{"formula": "CsNaTe", "sg": "No. 187", "xc": "MS-B86bl", "energy of formation [eV per atom]": -1.00}
{"formula": "defect chalcopyrite zinc gallium telluride", "sg": "No. 82", "xc": "SOGGA", "remark": "doubtful: it includes the strain energy of another functional's geometry", "energy of formation [eV per atom]": -0.28}
{"formula": "TaAl2", "sg": "Cmcm", "xc": "GGA-PBEsol", "energy of formation [eV per atom]": -0.25}
{"formula": "SrAu2Ga", "sg": "No. 166", "xc": "GGA-PBEsol", "energy of formation [eV per atom]": -0.56}
{"formula": "CsScTe2", "sg": "No. 40", "xc": "SOGGA", "energy of formation [eV per atom]": -1.04}
{"formula": "InAgSn8", "sg": "No. 21", "xc": "MACE-MPA-0 (machine-learned potential)", "energy of formation [eV per atom]": 0.05}
{"formula": "ordered Mg0.25Cd0.75S", "sg": "No. 215", "xc": "PBEsol+D3(BJ)", "remark": "doubtful: it includes the strain energy of another functional's geometry", "energy of formation [eV per atom]": -0.90}
{"formula": "HfZrRuZn", "sg": "No. 139", "xc": "r2SCAN+SOC", "energy of formation [eV per atom]": -0.51}